First-principles data

- monoclinic W<sub>3</sub>Hf<sub>5</sub>O<sub>19</sub> (space group C2): hybrid DFT (HSE06) theoretical direct band gap 3.82 eV
- trigonal SnCa<sub>2</sub>GeS<sub>4</sub> (space group P3<sub>1</sub>): DFT (r2SCAN) K<sub>0</sub> 49 GPa
- Rb2BaHfO4 (space group P2/c): hybrid DFT (HSE06) theoretical band-gap energy 4.54 eV
- orthorhombic RuN<sub>6</sub>C<sub>2</sub> (space group Fmm2): DFT (r2SCAN) theoretical band-gap energy 2.28 eV
- monoclinic VZr<sub>2</sub>YO<sub>8</sub> (space group P2/c): DFT (r2SCAN) K<sub>0</sub> 164 GPa
- tetragonal Ta<sub>2</sub>Ba<sub>3</sub>O<sub>7</sub> (space group I4/mmm): DFT (r2SCAN) enthalpy of formation -3.09 eV/atom
- CsTh2Te3 (space group P4/mmm): DFT (r2SCAN) theoretical band-gap energy 0.00 eV
- tetragonal InBe<sub>2</sub>AgTe<sub>4</sub> (space group I-4): r2SCAN+rVV10 magnetic moment per atom 0.00 Bohr magnetons per atom
- tetragonal BeRuTi<sub>2</sub> (space group P4/mmm): DFT (r2SCAN) K<sub>0</sub> 172 GPa
- CaSi2 (space group P63/mmc): DFT (r2SCAN) magnetic moment per atom 0.00 Bohr magnetons per atom
- hexagonal Ta<sub>3</sub>CsSe<sub>6</sub> (space group P-62m): DFT (r2SCAN) average volume per atom 29.4 Å³/atom
- WSi2 (space group Cccm), (101) surface: DFT (r2SCAN) surface energy per unit area 2.40 J/m^2
- rhombohedral Al<sub>4</sub>ZnMgO<sub>8</sub> (space group R-3m): DFT (r2SCAN) STH binding energy 0.36 eV, depth of the hole polaron level 0.83 eV
- Sm23Mg4Pt7 (space group P63mc): DFT (r2SCAN) rigidity modulus 22 GPa, elastic modulus (E) 58 GPa
- Hg3BeTe4 (space group P-43m): DD-r2SCANH with spin-orbit coupling theoretical band-gap energy 0.66 eV
- hexagonal TaS (space group P-6m2), face: (0 0 1): a learned potential, on slabs that it relaxed and DFT didn't mean surface energy γ of the equilibrium morphology (slabs relaxed by ML force field, not by DFT) 1.06 J/m^2, area fraction of the dominant facet family in the Wulff shape (MLIP-relaxed slabs, no DFT relaxation) 73 %, flatness of the equilibrium crystal shape from slabs relaxed with a machine-learning potential rather than DFT 1.02, Wulff shape elongation (MLIP-relaxed slabs, no DFT relaxation) 1, sphericity Ψ of the Wulff construction from slabs optimized with a machine-learned interatomic potential and not with DFT 0.93, proportion of the equilibrium habit covered by {001} faces, based on MLP-relaxed slabs without DFT re-relaxation 26 %
- rhombohedral NiCo<sub>3</sub>Si<sub>4</sub> (space group R3), Ga in dilute solid solution: DFT (r2SCAN) solution energy of Ga -0.09 eV, solution enthalpy ΔH<sub>sol</sub> of Ga at the solid solubility limit 0.20 eV, ΔV<sub>rel</sub>(Ga) 2.4 Å^3, change in heat of solution ΔH<sub>sol</sub> on going from the elemental reference to saturation 0.29 eV
- monoclinic Al<sub>2</sub>Ag<sub>2</sub>Se<sub>3</sub>S (space group C2): hybrid DFT (HSE06) magnetic moment per atom 0.00 Bohr magnetons per atom
- monoclinic YTbLi<sub>2</sub>Te<sub>4</sub> (space group P2/m): r2SCAN+rVV10 (remark: 4f moments left out) magnetic moment per atom 0.00 Bohr magnetons per atom
- orthorhombic PbWTa<sub>2</sub>HfB<sub>4</sub> (space group Immm): DFT (r2SCAN) area-weighted mean surface energy from the Wulff construction 0.51 J/m^2, percentage area of the main crystallographic form in the equilibrium habit 85 %, flatness of the equilibrium crystal habit 10.15, elongation of the Wulff shape 1.14, Wulff shape sphericity Ψ 0.42
- hexagonal Ag<sub>20</sub>Co<sub>27</sub>Ge<sub>25</sub>Si (space group P-62m): DFT (r2SCAN) average volume per atom 14.6 Å³/atom
- Sc2TeSe (space group R3m): r2SCAN+rVV10 theoretical density 5.49 g/cc, E<sub>hull</sub> (compound itself excluded from the hull) 43 meV/atom, energy of cohesion 5.01 eV/atom, density of states at the Fermi level 0.12 per eV per atom
- tetragonal In<sub>8</sub>As<sub>7</sub>NS<sub>32</sub> (space group P-4): r2SCAN+rVV10 rigidity modulus 12 GPa, elastic modulus (E) 32 GPa
- orthorhombic CaSi<sub>2</sub>S<sub>5</sub> (space group Cmce), (001) face: DFT (r2SCAN) surface energy per unit area 0.13 J/m^2
- γ′-Co<sub>3</sub>Nb: DFT (r2SCAN) theoretical band-gap energy 0.00 eV
- orthorhombic InHg<sub>5</sub>Ba<sub>2</sub> (space group Pmmn): DFT (r2SCAN) theoretical density 9.37 g/cc, E<sub>hull</sub> (compound itself excluded from the hull) 36 meV/atom, energy of cohesion 1.57 eV/atom, density of states at the Fermi level 0.58 per eV per atom
- triclinic Y<sub>7</sub>H<sub>2</sub>O<sub>7</sub>F<sub>5</sub> (space group P-1): DFT (r2SCAN) average volume per atom 13.0 Å³/atom
- BeNiAl4O8 (space group Cmc21): r2SCAN+U maximum local moment m<sub>max</sub> 1.66 μ_B, magnetization 0.00 T, lowest energy among non-FM spin configurations, referenced to FM -4 meV per magnetic atom
- CaSc2Te4 (space group P2/m): HSE06 with spin-orbit coupling HSE06 direct–fundamental gap difference including SOC 0.00 eV, SOC-induced band gap narrowing (HSE06) 0.31 eV
- triclinic V<sub>5</sub>Zn<sub>6</sub>Li<sub>6</sub>SbO<sub>24</sub> (space group P1): DFT-PBEsol theoretical density 3.59 g/cc
- Ba40MoGeBi14O16 (space group I4/mmm): r2SCAN+rVV10 magnetic moment per atom 0.00 Bohr magnetons per atom
- monoclinic Ta<sub>6</sub>Fe<sub>2</sub>Ba<sub>3</sub>O<sub>21</sub> (space group C2/c): r2SCAN+U average volume per atom 13.5 Å³/atom